DFT results

PET-OMat-S (machine-learned potential) gives an ultrathin sheet of YScNb2Se12 a mixing energy relative to isostructural YNbSe6 and ScNbSe6 sheets of 1.132 meV per atom.